First-principles data

1. Ti6AgSb2 (space group P-62m): PBEsol formation enthalpy -0.29 eV atom⁻¹
2. Ag1 Bi1 F2 S1 (space group No. 63): PET-MAD-S 1.6 (machine-learned potential) formation enthalpy -1.48 eV atom⁻¹
3. Au2 Cd1 Si1 Te4 (space group No. 121): PBEsol formation enthalpy -0.07 eV atom⁻¹
4. B6 Nb2 Ta1 (space group No. 166): SCAN+rVV10 formation enthalpy -0.69 eV atom⁻¹
5. Ca3TaN3 (space group Cmcm): SCAN (remark: doubtful: it includes the strain energy of another functional's geometry) formation enthalpy -1.28 eV atom⁻¹
6. Al4 In1 P5 (space group No. 160): r²SCAN+SOC formation enthalpy -0.65 eV atom⁻¹
7. Rb4CdP2 (space group R-3m): r²SCAN+SOC formation enthalpy -0.45 eV atom⁻¹
8. Ca1 H1 In1 Si1 (space group No. 156): HSE06 formation enthalpy -0.25 eV atom⁻¹